Computed values

r2SCAN with spin–orbit coupling predicts that Ag2NaBr3 (I4/mmm) has a valence spin splitting of 0.00 meV, a valence spin splitting coefficient α of 0.00 eV Å, a conduction spin splitting of 0.00 meV and a conduction spin splitting coefficient α of 0.00 eV Å.